{"compound": "Si3N4", "system": "struck Si lattice atom, β-Si3N4 structure, bonded to 4 N, 182-atom cell at 0 K, kicked about 3° off the line of one of its bonds, away from that neighbour, 68° from pointing at a bonded neighbour, 87° from the c axis, on a line that passes 1.4 Å from the N atom 4.8 Å ahead", "method": "r2SCAN molecular dynamics", "maximum PKA displacement at a recoil energy of 18.8 eV [Å]": 2.87, "maximum PKA displacement at a recoil energy of 22.6 eV [Å]": 3.55}
{"compound": "BN", "system": "struck B lattice atom, hexagonal BN structure, bonded to 3 N, 192-atom cell at 0 K, at r2SCAN+rVV10's lattice, kicked about 3° off [11-20], 33° from pointing at a bonded neighbour, on a line that passes 0.1 Å from the B atom 2.5 Å ahead", "method": "r2SCAN molecular dynamics", "maximum PKA displacement at a recoil energy of 11.9 eV [Å]": 1.00, "maximum PKA displacement at a recoil energy of 14.3 eV [Å]": 1.32, "maximum PKA displacement at a recoil energy of 17.2 eV [Å]": 1.53, "maximum PKA displacement at a recoil energy of 20.6 eV [Å]": 1.66, "maximum PKA displacement at a recoil energy of 24.8 eV [Å]": 1.75, "maximum PKA displacement at a recoil energy of 29.7 eV [Å]": 1.83}
{"compound": "SiO2", "system": "struck Si lattice atom, α-quartz structure, bonded to 4 O, 180-atom cell at 0 K, kicked along [0.27 -1 0.73 -0.64], 49° from pointing at a bonded neighbour, on a line that passes 1.2 Å from the O atom 3.3 Å ahead", "method": "r2SCAN molecular dynamics", "maximum PKA displacement at a recoil energy of 32.6 eV [Å]": 3.51, "maximum PKA displacement at a recoil energy of 35.7 eV [Å]": 3.76, "maximum PKA displacement at a recoil energy of 42.8 eV [Å]": 5.39, "maximum PKA displacement at a recoil energy of 51.4 eV [Å]": 6.58, "maximum PKA displacement at a recoil energy of 56.3 eV [Å]": 7.17, "maximum PKA displacement at a recoil energy of 61.6 eV [Å]": 8.32}
{"compound": "hexagonal GaN", "space_group": "#186", "system": "struck Ga lattice atom, wurtzite structure, bonded to 4 N, 192-atom cell at 0 K, kicked about 3° off [0001], 3° from pointing at a bonded neighbour, on a line that passes 0.1 Å from the N atom 1.9 Å ahead", "method": "r2SCAN molecular dynamics", "maximum PKA displacement at a recoil energy of 11.9 eV [Å]": 1.19, "maximum PKA displacement at a recoil energy of 14.3 eV [Å]": 1.32, "maximum PKA displacement at a recoil energy of 17.2 eV [Å]": 1.47, "maximum PKA displacement at a recoil energy of 20.6 eV [Å]": 1.61, "maximum PKA displacement at a recoil energy of 24.8 eV [Å]": 1.75, "maximum PKA displacement at a recoil energy of 29.7 eV [Å]": 1.89}
{"compound": "WS2", "system": "struck S lattice atom, 2H polytype, bonded to 3 W, 168-atom cell at 0 K, at r2SCAN+rVV10's lattice, kicked about 3° off [11-20], 47° from pointing at a bonded neighbour, on a line that passes 0.2 Å from the S atom 3.2 Å ahead", "method": "r2SCAN molecular dynamics", "maximum PKA displacement at a recoil energy of 22.6 eV [Å]": 3.57, "maximum PKA displacement at a recoil energy of 24.8 eV [Å]": 3.67}
{"compound": "hexagonal AlN", "space_group": "#186", "system": "struck Al lattice atom, wurtzite structure, bonded to 4 N, 192-atom cell at 0 K, kicked along [-0.73 1 -0.27 -0.28], 43° from pointing at a bonded neighbour, on a line that passes 1.0 Å from the N atom 3.5 Å ahead", "method": "r2SCAN molecular dynamics", "maximum PKA displacement at a recoil energy of 35.7 eV [Å]": 2.61, "maximum PKA displacement at a recoil energy of 42.8 eV [Å]": 2.76, "maximum PKA displacement at a recoil energy of 51.4 eV [Å]": 2.91, "maximum PKA displacement at a recoil energy of 61.6 eV [Å]": 3.11, "maximum PKA displacement at a recoil energy of 74 eV [Å]": 3.87, "maximum PKA displacement at a recoil energy of 81 eV [Å]": 3.96}
{"compound": "HfO2", "system": "struck Hf lattice atom, monoclinic baddeleyite structure, axes a < b < c, β = 99°, bonded to 7 O, 192-atom cell at 0 K, kicked along [-0.6 -0.44 1], 25° from pointing at a bonded neighbour, on a line that passes 0.9 Å from the O atom 2.0 Å ahead", "method": "r2SCAN molecular dynamics", "remark": "may be off, as a trajectory didn't conserve energy well", "maximum PKA displacement at a recoil energy of 17.2 eV [Å]": 1.55}